crystal; symmetry; system; theory; remark; computed band-gap energy [eV]; lab value
Al2B3P4As; R3m; (11-20) surface, 3.5 Å film; HSE06; -; 1.55; -
CaNiIn2; -; film, in (001) orientation,, about 8 Å thick, with aluminum in place of the outermost indium; HSE06; -; 0.00; -
trigonal BaBi2O6; P-31m, no. 162; -; r²SCAN+rVV10; -; 1.92; optical gap 1.93 eV (diffuse reflectance)
W2Al; -; (11-20) film, about 13 Å thick ({110} on the underlying cubic axes), with Cu for the outermost Al; HSE06; -; 0.00; -
InGa3Te3Se; Cm; -; HSE06+D3(BJ); -; 0.95; -
hexagonal Mg4In3(0001) surface; P63/m, no. 176; slab thickness = 13.2 Å; LDA; -; 0.00; -
tetragonal BaFe2Se4; I4/m, no. 87; -; sX-LDA; "not the ground state; doubtful"; 0.00; -
orthorhombic SiSn; Pnnm, no. 58; -; r2SCAN; -; 0.67; -
Ti5Sb3; -; film, in (101) orientation,, slab thickness of about 7 Å; OFR2; -; 0.00; -
hexagonal MoPt3Ni3(0001) surface; P63/m, no. 176; slab thickness = 10.7 Å; HSE12s; -; 0.00; -
tetragonal V8Ir; I4/mmm, no. 139; -; HSEsol; -; 0.00; -
Ag3MnF7; -; film, in (010) orientation,, thickness ≈ 11 Å, indices referred to the ordered cell, Na substituted for the outermost Ag; PBEsol+DMFT; -; 1.67; -
orthorhombic Hf2MoPtSi2(110) surface; Pmc21, no. 26; slab thickness = 10.1 Å; rev-vdW-DF2; -; 0.00; -
TiRu2Ni3Al4; -; film, in (110) orientation,, about 8 Å thick, with silicon in place of the outermost aluminum; HSE12s; -; 0.00; -
σ-Ni2P2O7(010) surface; -; slab thickness = 9.8 Å; HSE06; not the ground state; 4.38; -
trigonal RbGaSbH; P3m1, no. 156; -; HISS; -; 1.65; -
CoNi2Sn4; C2/m; (001) surface, 10.0 Å film; LDA; -; 0.00; -
tetragonal NiCu2Si(100) surface; I-4m2, no. 119; slab thickness = 5.4 Å; HSE06; -; 0.00; -
monoclinic ZrCl2I2; C2/c, no. 15; -; rev-vdW-DF2; -; 1.96; -
monoclinic CuAgZnSiS4; Pc, no. 7; -; HSE12s; -; 2.77; -
MgPdGa; Pnma; (100) surface, 8.7 Å film; HSEsol; -; 0.00; -
tetragonal MgLaSn; P4/nmm, no. 129; -; HISS; -; 0.00; -
BeP2; P21/c; (001) surface, 6.9 Å film; HSEsol; -; 1.87; -
trigonal Mg3Y2Au4(10-10) surface; P-3m1, no. 164; slab thickness = 16.4 Å; HSE06; -; 0.00; -